DFT results

WC-type tantalum carbide was studied in PET-OMat-S (machine-learned potential) (remark: without LO-TO splitting), where its highest zone-center phonon frequency equals 493 cm-1.

Within PBEsol+DMFT, hexagonal vanadium digermanide (space group P6_222) is found to have a largest lasting moment of a d shell in the paramagnet of 0.321 μB, a largest instantaneous moment of a d shell of 1.909 μB and a mass enhancement of the quasiparticles of 1.306.

hexagonal LaGaGe (space group P6/mmm) was studied in MACE-MPA-0 (machine-learned potential), where its elastic constant C44 equals 48.25 GPa, its Poisson's ratio (Hill average) equals 0.253, its longitudinal speed of sound in a polycrystal equals 4.295 km/s, its transverse speed of sound in a polycrystal equals 2.471 km/s and its elastic Debye temperature equals 282.9 K.

triclinic CuHg2GaTeS3 (space group P1) was studied in GAM, where its energy of mixing from CuHg2GaTe4 and CuHg2GaS4 in the I-4 structure equals 21.52 meV/atom.

Within SevenNet-l3i5 (machine-learned potential), trigonal MoPt2Au2 (space group P-3m1) is found to have a volume of 17 Å³/atom.

Within r²SCAN, trigonal BeZn5Se6 (space group P3m1) is found to have a lowest optical phonon at the zone centre (negative if imaginary) of 34.78 cm⁻¹, a mean lattice thermal conductivity at 300 K of 13.84 W/(m K), a lattice thermal conductivity across the c axis at 300 K of 14.99 W/(m K) and a mean lattice thermal conductivity at 300 K with a single isotope of each element of 14.51 W/(m K).

LaYIr4 (space group F-43m) was studied in GGA-PBEsol, where its resistivity times mean free path, ρλ (mean over directions) equals 32.68 10⁻¹⁶ Ω m², its Poisson's ratio (Hill average) equals 0.325, its longitudinal speed of sound in a polycrystal equals 4.528 km/s, its transverse speed of sound in a polycrystal equals 2.304 km/s and its elastic Debye temperature equals 292.8 K.

monoclinic BaSr3Mg2P4 (space group Cm) was studied in r2SCAN+D3(BJ) (remark: doubtful: it includes the strain energy of another functional's geometry), where its formation energy equals -1.2 eV/atom.

Within r2SCAN+D3(BJ), orthorhombic TaW5Li4 (space group Cmmm) (remark: doubtful: the cell and its end members may not have kept one structure) is found to have an energy of mixing from Ta3Li2 and W3Li2 in the I4/mmm structure of 42.29 meV/atom.

Within r²SCAN, hexagonal tungsten mononitride (space group P-62m) is found to have a density of 15.09 g/cm³, a mean distance to the nearest neighbour of 2.026 Å, a lattice constant a of 5.084 Å, a lattice constant c of 2.918 Å and a mean distance from the W site to its first shell of neighbours of 2.112 Å. Measurements on WN (hexagonal, P-6m2) find a density of 15940 kg/m³.

Within RPA@r2SCAN, hexagonal LaCuTe (space group P-6m2) is found to have a formation energy of -0.9 eV/atom.

skutterudite iridium triantimonide (-2.4% equibiaxial strain in (111), other strain components zero) was studied in sX-LDA, where its calculated smallest direct gap equals 0.159 eV.

Within rVV10, trigonal Hf2TiS6 (space group P-3m1) is found to have a calculated band gap of 0.4 eV.

cubic CoRu7 (space group Fm-3m) was studied in PET-OMat-S (machine-learned potential) (remark: without LO-TO splitting), where its highest zone-center phonon frequency equals 191 cm-1.

cubic Rb4ClBr3 (space group Pm-3m) ([110] axis strained by +2.4%, remaining dimensions unchanged) was studied in HSE06, where its calculated band gap equals 5.4 eV.

Within GGA-PBEsol, tetragonal magnesium boron nitride (space group P4/mmm) is found to have a formation energy of -0.9 eV/atom.

Within r²SCAN, orthorhombic SnPb5SiO8 (space group Imm2) is found to have a mean distance from Pb to its 2 nearest neighbours of 2.182 Å.

Within r²SCAN, hexagonal Sc4Al3 (space group P6/mmm) is found to have a density of 3.054 g/cm³, a mean distance to the nearest neighbour of 2.836 Å, a lattice constant a of 5.464 Å, a lattice constant c of 5.483 Å and a mean distance from the Sc site to its first shell of neighbours of 3.228 Å.

Within HISS, vanadium aluminum carbide MAX phase (space group P6_3/mmc) (-1.5% isotropic strain within the (11-20) plane) (remark: without LO-TO splitting) is found to have a highest zone-center phonon frequency of 745 cm-1.

tetragonal BaZn2Al2 (space group P4/mmm) was studied in MACE-MPA-0 (machine-learned potential), where its elastic constant C44 equals 40.06 GPa, its Poisson's ratio (Hill average) equals 0.244, its longitudinal speed of sound in a polycrystal equals 4.308 km/s, its transverse speed of sound in a polycrystal equals 2.505 km/s and its elastic Debye temperature equals 292.2 K.

Within HISS, TaPd (space group P4/nmm) (+1.5% biaxial strain in the (001) plane) is found to have a density of states within about 0.2 eV of the Fermi level of 0.328 states/eV per atom, a mean Fermi velocity of 6.505 10⁵ m/s, an energy relative to the unstrained cell of 7.530 meV/atom and a mean in-plane stress, positive in tension of 4.917 GPa.

tetragonal AgCuIn2Se4 (space group I-42m) was studied in r²SCAN, where its density equals 5.678 g/cm³, its mean distance to the nearest neighbour equals 2.494 Å, its lattice constant a equals 5.948 Å, its lattice constant c equals 11.86 Å and its mean distance from the Se site to its 4 nearest neighbours equals 2.576 Å.

rhombohedral Cd4ZnSeTe4 (space group R3m) was studied in GGA-PBEsol, where its lowest optical phonon at the zone centre (negative if imaginary) equals 21.62 cm⁻¹, its mean lattice thermal conductivity at 300 K equals 4.391 W/(m K), its lattice thermal conductivity across the c axis at 300 K equals 4.500 W/(m K) and its mean lattice thermal conductivity at 300 K with a single isotope of each element equals 4.463 W/(m K).

Within r²SCAN, tetragonal Ag3GeS4 (space group I-42m) is found to have a density of states within about 0.2 eV of the Fermi level of 0.726 states/eV per atom.